Calculated properties

| compound | symmetry | case | method | result |
|---|---|---|---|---|
| Mg3WO6 | P21/c | vanadium substituting for W, 1 in 4 | TASK | net spin moment of the cell 0.984 μB; largest spin moment on one atom 0.233 μB |
| Hf2TiTe6 | R-3 | neutral Cu interstitial, 36-atom cell, from the pure elements | rVV10 | formation energy 0.52 eV |
| TmPtP | P-6m2 | - | GGA-PBEsol | lattice constant a 4.059 Å; lattice constant c 3.915 Å |
| MgMnP | P4/nmm | Ag substituting for Mg, 1 in 8 | DFT-LDA | density of states within about 0.4 eV of the Fermi level 0.562 states/eV per atom; spin polarisation near the Fermi level -4.41 %; net spin moment of the cell 15.12 μB; largest spin moment on one atom 1.887 μB |
| Pb8S7Se | Cmmm | Cl substituting for S (site 2 of 3), 1 in 14 | DFT-LDA | calculated gap between filled and empty levels 0.000 eV |
| Te4O4SeS3 | Cm | - | MACE-MPA-0+D3(BJ) (machine-learned potential) | bulk modulus 32 GPa |
| Rb3AuI2 | I4/mmm | (100) surface, 10.2 Å film | GGA-PBEsol | electron affinity 2.05 eV |
| Lu2Ni2In | - | thin film exposing the (100) face, about 7 Å thick, with Y for the outermost Lu | PBEsol+DMFT | largest lasting moment of a d shell in the paramagnet 0.046 μB; largest instantaneous moment of a d shell 1.006 μB; mass enhancement of the quasiparticles 1.098 |
| MgZn2SSe2 | P3m1 | (11-20) surface, 6.0 Å film | optPBE-vdW | calculated band gap 2.20 eV |
| HfZrAuAg | P4mm | - | r²SCAN | density of states within about 0.4 eV of the Fermi level 0.491 states/eV per atom |
| Ni3C | R-3c | Cl substituting for C, 12.5% Cl | r2SCAN-L | density of states within about 0.4 eV of the Fermi level 0.671 states/eV per atom |
| Mg3PtPd2Zn3 | P-62m | - | r²SCAN | density of states within about 0.4 eV of the Fermi level 0.325 states/eV per atom |